First-principles data

## hydroxylated m-HfO2(-111) slab with 2.3 singly coordinated and 2.3 bridge-bonded OH groups per nm² of surface, S atom (bonded to 2 O, and to O of the surface) of intact adsorbed SO2, at a coverage of 0.76/nm²
r2SCAN+rVV10 results
bond length S-O: 1.51 Å
bond length S-O (to the surface): 1.65 Å
height above the adsorbate-free surface's top heavy atom: 0.6 Å